Simulation summary

## thortveitite-type Zn2P2O7
DFT (PBE) results
crystallographic density D_x: 4.100 g/cm^3
mean nearest-neighbour distance: 1.633 Å
length of lattice vector a: 6.675 Å
lattice parameter b: 8.390 Å
length of lattice vector c: 4.568 Å
β (conventional cell): 105.2 deg
expt.: Zn2P2O7 (α, C2/c): density = 4.1 g/cm³ (directly measured density)

## PtIrGe [F-43m]
DFT (PBEsol) results
crystallographic density D_x: 16.03 g/cm^3
mean nearest-neighbour distance: 2.492 Å
length of lattice vector a: 5.755 Å
⟨d_NN⟩ (Ir site, 8-fold coordination): 2.685 Å